First-principles data

According to r²SCAN+rVV10, the reaction La-O + NH3 → La-NH2 + H-O of one molecule with one La-O bond in amorphous LaAlO₃ network (at one 2.45 Å bond picked as typical, with the attacked La bonded to 6 O, and the leaving O to 1 Al and 3 La at angles of 99°, 112° and 121° to the bond, with the molecule beside it, before it reacts) (remark: a learned potential made the glass; other bonds change too) has a net atomic charge on the attacked La (Bader) of 2.15 e, an AIM charge on the departing oxygen atom of -1.52 e, a Bader charge on the N atom of the molecule of -1.43 e and a Bader charge of the transferred hydrogen of 0.38 e.